Simulation summary

bare InP (110) substrate, C atom (bonded to O and 2 C) of intact adsorbed hexafluoroacetylacetone (enol), at a coverage of 0.68/nm²; r²SCAN+rVV10; bonded C–O distance: 1.31 Å; shortest C-C bond distance: 1.35 Å; d_max(C–C): 1.52 Å; height relative to the topmost heavy atom of the surface before adsorption: 1.8 Å
Fe_Ti–V_O defect complex at the 180° (100) domain wall in tetragonal BaTiO3, epitaxially strained to SrTiO3 along a and b, q = +1, defect sites (0.5, 0.5, 0.5) and (0.5, 0, 0.5) in the nonpolar reference cell, 1 complex per 65 Å² of DW, DW constrained to migrate as a flat plane; HSE06 on r²SCAN+rVV10 geometries (remark: not checked against measurements; sensitive to the k-mesh; uncorrected for its images' field, which can attract the wall; may not be converged with the cell's length); barrier to the wall stepping through the defect in the more favorable direction: 0.245 eV; domain-wall step barrier through the defect, harder direction: 0.245 eV; overall energy barrier for the domain wall to pass the defect, easier direction: 0.423 eV; overall energy barrier for the domain wall to pass the defect, harder direction: 0.423 eV
amorphous InGaZnO4 of low density (5.24 g/cm³), Ga atom (neighbours O at 1.80, 1.80, 1.81 and 1.97 Å; nearest metal In at 3.00 Å; 2.84 Å from the defect) at an O vacancy (charge +2; the missing O was bonded to 1 In and 2 Ga; nearest metals Ga at 2.0 Å, In at 2.6 Å, Zn at 2.8 Å, Ga at 2.8 Å and Ga at 3.2 Å); HSE06 ΔSCF on r²SCAN geometries (remark: not checked against measurements; a learned potential made the glass; includes a lasting rearrangement of the glass; without the cell's charged background, about 0.2 eV higher per unit of positive charge); EB(Ga 2p) − ⟨EB(Ga 2p, defect-free film)⟩: -0.39 eV
TaSi2 [P6222], P trapped at a vacancy of Si, P next to 5 Ta and 7 Si, including the vacancy's formation, P taken from PH3 with release of H2, removed Si referred to the pure element; r²SCAN+rVV10 on rescaled r²SCAN geometries (remark: not checked against measurements); energy of solution ΔE_sol (ZPE not included): -0.10 eV; energy of solution corrected for zero-point vibrations using r2SCAN frequencies: -0.29 eV